| Crystal | System | Theory | Mean interatomic distance from O to its bonded neighbors [Å] |
|---|---|---|---|
| P21/c phase of Hf0.5Zr0.5O2 | lattice-matched to the polar phase's (011) plane under +2% biaxial strain, own minimum-energy orientation, cation disorder from a single Hf16Zr16O64 SQS | r²SCAN+rVV10 | 2.128 |